NbN (niobium nitride), slab cut parallel to the (10$\bar{1}$0) plane, ~8 Å thick, outermost Nb replaced by Zr by PBE → average nearest-neighbor distance 2.179 Å, thickness between the outermost atoms 6.643 Å, separation between a replacement atom and the closest atom in the rest of the thin film 2.176 Å
CsCrCl3 (space group C2/m), (100) surface, 18.6 Å film by PBEsol+U (remark: not the ground state) → total magnetic moment per atom 0.80 Bohr magnetons per atom
monoclinic NaLiCO$_{3}$ (lithium sodium carbonate) (space group C2/m) by PBE (remark: doubtful: it includes the strain energy of another functional's geometry) → alloy formation enthalpy from the C2/m parent compounds Na$_{2}$CO$_{3}$ and Li$_{2}$CO$_{3}$ 52.08 meV/atom
HfZrSn2N4Cl4, sheet by PBEsol → E$_{mix}$ (reference: ZrSnN$_{2}$Cl$_{2}$ and HfSnN$_{2}$Cl$_{2}$ sheets of the same type) 0.170 meV/atom